r2SCAN+rVV10 with HSE06 band edges predicts that Sr vacancy in Sr2Si2Se5 (space group P21/c) (site 4e at 0.02 0.16 0.47) (remark: further charges may be stable) has an unpaired-spin count for q = +2 of 0.00, an unpaired-spin count for q = +1 of 1, an unpaired-spin count for q = 0 of 0.00 and an unpaired-spin count for q = -2 of 0.00.
r²SCAN predicts that I1 O6 Pb1 Rb1(0001) (space group P6<sub>3</sub>22) (outermost layer half a layer of Rb, subsurface 3 O) has a surface energy per unit area of 0.30 J/m^2.
r2SCAN+rVV10 with HSE06 band edges gives As on Ge's site in GeS2 (space group P42/nmc) a zero-phonon line for electron capture in charge state +1 of 1.16 eV, a reorganization energy for electron capture by the q = +1 defect of 0.59 eV, a ⟨ħω⟩ (e⁻ capture, initial q = +1) of 37 meV, a S (Huang–Rhys, lower bound) for e⁻ capture at q = +1 of 15.9, a classical CC-diagram barrier to nonradiative electron trapping by a defect of charge +1 of 0.14 eV and an emission maximum assuming radiative electron capture by a center of charge +1 of 0.57 eV.
r²SCAN gives Ag4 Cu1 F5(3 1 0) (space group I4/m) (outermost layer F, subsurface F and Ag) a m<sub>loc</sub> of the uppermost Cu sites of 0.72 μB.
r²SCAN predicts that O5 Sr2 Ti2(0 1 1) (space group Imma) (outermost layer O, subsurface Sr, TiO<sub>2</sub>, O, Sr and TiO<sub>2</sub>) has a vacuum work function of 2.19 eV.
PBE0 gives the F-S pair (F<sub>i</sub>–S<sub>O</sub>) in baddeleyite-type HfO<sub>2</sub> (remark: S_O–F_i(+5) can rearrange into a lower defect; the host may rearrange around S_O–F_i(+5); S_O–F_i(+5) may not be converged; S_O–F_i(+3) can rearrange into a lower defect; S_O–F_i can rearrange into a lower defect; the host may rearrange around S_O–F_i(+3)) a (3+/5+) CTL above the VBM of 1.69 eV.
HSE06 gives Hf hopping between interstitial positions in ordered zinc-blende Si<sub>0.5</sub>Ge<sub>0.5</sub> (q = +1, unpaired electrons: 3) (remark: If the spin changes on the way, to 1 unpaired electrons, the barrier in r2SCAN could be as low as 1.88 eV; If the spin changes on the way, to 1 unpaired electrons, the barrier in HSE06 could be as low as 1.95 eV) a migration barrier in all three dimensions of 2.26 eV.
r2SCAN+rVV10 predicts that the (11-20) surface of Cd2TeSe (space group P3m1) (ending in Cd2TeSe over Cd2TeSe) has a Δz of surface Te (positive away from the slab center) of 0.43 Å and a Δz of surface Se (positive away from the slab center) of -0.09 Å.
r2SCAN+rVV10 gives the (010) surface of CdZn3Se4 (space group Amm2) (ending in Se over 2 Zn, from the bulk band edges) an electron affinity (EA) of 4.44 eV.
r2SCAN+rVV10 with HSE06 band edges gives interstitial H in InGa2Sb3 (space group Cc) (in the growth that favours it most) a defect formation energy E^f for a mid-gap Fermi level of 1.91 eV.
r²SCAN gives the (0001) surface of Li5In4 (space group P-3m1) (ending in half a plane of Li over Li and In) an azimuthally averaged tensile surface stress of 0.5 N/m.
r²SCAN predicts that the (110) surface of Mg2CrRh5B2 (space group P4/mbm) (ending in MgRh2 over B) has a vacuum work function of 4.52 eV.